First-principles data

InAlSb2 (R3m), +1% biaxial strain in the (0001) plane | DFT-r2SCAN | lattice constant a: 4.546 Å | unit-cell edge length c: 21.95 Å | density ρ: 4.885 g/cm³ | average nearest-neighbor distance ⟨dNN⟩: 2.724 Å | min. Al–1NN distance: 2.671 Å | maximum first-shell Al–neighbour separation r_max: 2.745 Å
Mo3V (Fm-3m), at 7.5 GPa | DFT (LDA) | atomic volume: 14.1 Å³/atom
AuGe4 (Ccce) | DFT-r2SCAN | maximum first-shell Ge–neighbour separation r_max: 2.716 Å
ScNaTe2 (R-3m), on the lattice of NaLuTe2 | DFT-r2SCAN | bulk modulus B: 27 GPa
Ga2O2ClBr (Pmm2) | DFT (LDA) | calculated band-gap energy: 2.41 eV
Ti3TaC4 (Pm-3m) | DFT-r2SCAN | average DOS within approximately ±0.2 eV of the Fermi level: 0.193 states/eV per atom | G_VRH: 206.3 GPa | Young's modulus (Voigt–Reuss–Hill average): 498.4 GPa | C11: 566.9 GPa | C12: 143.4 GPa | C44: 202.7 GPa
Sc2SbTe (Pmmn) | optB88-vdW | atomic volume: 26.2 Å³/atom
CuLa2N3 (Immm), +2.4% biaxial strain in the (100) plane, other dimensions held | DFT-HSE06 | average DOS within approximately ±0.2 eV of the Fermi level: 0.306 states/eV per atom | highest spin moment of any atom: 0.110 μB | half-trace of the in-plane stress tensor (compression negative): 8.053 GPa
Zr4N3 (R3m), +0.8% biaxial strain in the (0001) plane | LAK | calculated band-gap energy: 0.00 eV
Co7Ge (Fm-3m) | SevenNet-l3i5 (machine-learned potential) | formation energy: -0.03 eV atom⁻¹
Al2ScLaO6 (P-3m1), +1% uniaxial strain along [11-20] | DFT-r2SCAN | lowest photon energy hν with α ≥ 10 μm⁻¹: 5.058 eV | reflectance at 589 nm: 11.26 % | real refractive index (589 nm): 2.010 | imaginary part of the refractive index at 589 nm: 0.000 | real refractive index (193 nm): 2.242 | imaginary part of the refractive index at 193 nm: 0.547
Sn4Ag2Au (C2/m) | DFT-r2SCAN | atomic volume: 23.4 Å³/atom